First-principles data

We ran a collision-limit estimate on ωB97M-V//PBE0-D3(BJ) on the gas-phase reaction Ru(CO)4(PEt3) → Ru(CO)4 + PEt3 (remark: not checked against measurements) and found that its log10 of the upper limit to the high-pressure-limit rate constant (s⁻¹) at 200 °C is -1.4.
When bismuth replacing silicon at the Shockley partial of 90° character in Si [Fd-3m] (Burgers vector 1/6⟨112⟩, line along ⟨110⟩, glide plane (111), core structure: glide set, with the single-period reconstruction, one defect per 15.4 Å of line) is calculated with DFT-r2SCAN, the distance between bismuth and its closest atom in the bulk, charge +1 is 2.62 angstrom and the q_Löwdin(Bi), bulk, defect charge +1 is 0.31 e.
When the reaction Hf* + PMe3(g) → Hf(PMe3)* at a top Hf atom (originally bonded to 6 F; already out on the surface, 6.3 Å from its lattice site) on F-terminated m-HfO<sub>2</sub>(-111) (18.3 F nm⁻²) (in a rebuilt form of the surface, 1.31 nm² cell) is calculated with HSE06-D3(BJ)//r2SCAN+rVV10 (remark: not checked against measurements; a state may be metastable; the surface has many rebuilt forms, and lower ones may exist; the surface is metastable, as it has a lower form), the reaction energy for uptake of the ligand is -1.77 eV.
When an Al-for-Ga substitution next to a N interstitial in hexagonal GaN (in its lowest form at each charge) is calculated with DFT-HSE06 (remark: not checked against measurements), the formation energy change ΔE<sub>form</sub> at the VBM for defect charge -1 and a -1.5% hydrostatic change in cell volume is 175 meV, the formation energy change ΔE<sub>form</sub> at the VBM for defect charge -1 and a +1.5% hydrostatic change in cell volume is -172 meV, the formation energy at -2% (001) biaxial strain relative to the unstrained crystal, charge state -1, Fermi level at the valence band maximum is 450 meV, the formation energy at +2% (001) biaxial strain relative to the unstrained crystal, charge state -1, Fermi level at the valence band maximum is -612 meV, the formation energy at -1% strain under [100] uniaxial stress relative to the unstrained crystal, charge state -1, energetically most favourable orientation, Fermi level at the valence band maximum is -17 meV and the formation energy at +1% strain under [100] uniaxial stress relative to the unstrained crystal, charge state -1, energetically most favourable orientation, Fermi level at the valence band maximum is -155 meV.
When Ni on Ga's site at the As core of the perfect 60° dislocation in GaAs [F-43m] (Burgers vector 1/2⟨110⟩, line along ⟨110⟩, glide plane (111), core structure: glide set, with a 5/7 ring and a single period, one defect per 16.0 Å of line) is calculated with HSE06 on r2SCAN geometries (remark: not checked against measurements; includes the potential of a charged line, which depends on the cell), the +2/+1 charge-state transition energy at the dislocation core, referenced to the bulk valence band edge is 0.23 eV and the +1/-1 charge-state transition energy at the dislocation core, referenced to the bulk valence band edge is 0.66 eV.
We ran r2SCAN+rVV10 on the etch step (*Ge)SiCl3 + H2O(g) → *GeH + SiCl3(OH)(g) (H2O breaking the last Si-Ge back bond) on Ge(111), with one H on each top Ge atom (1.25 nm² cell) and found that its outward dipole moment of the cell at the TS relative to the unreacted surface is 0.43 e Å, its Hirshfeld partial charge on the reacting germanium in the transition state is -0.08 e, its Hirshfeld partial charge on the reacting silicon in the transition state is 0.39 e, its Hirshfeld partial charge on the reacting oxygen in the transition state is -0.13 e, its Hirshfeld partial charge on the reacting hydrogen in the transition state is 0.09 e and its dipole moment change Δμ<sub>z</sub> per cell (z pointing out of the surface, after minus before the step, any volatile product removed) is 0.19 e Å.
When an interstitial O atom close to the interface of a-Al<sub>2</sub>O<sub>3</sub> with bixbyite-type In<sub>2</sub>O<sub>3</sub>(001) (7.5 Å into the bixbyite In2O3 from interface 1, bonded to 1 In + 2 O at charge +2, bonded to 4 In at charge -2) is calculated with HISS (remark: one site in one model; the defect moves or rebonds away from this site; its depth differs with its charge; the same calculation in HSE06 missed its lab check), the 0/-2 transition level above the VBM of bixbyite In<sub>2</sub>O<sub>3</sub> is 2.96 eV.
When an O atom (bonded to 1 In and 2 Zn at 1.90 to 2.05 Å) in a-In–Ga–Zn–O with cation ratio In:Ga:Zn = 5:1:3 (defect-free, quenched sample 5) is calculated with DFT-r2SCAN (remark: such values missed their lab check; a learned potential made the glass), the NQCC C_Q for ¹⁷O is 4.47 MHz and the η (EFG) is 0.35.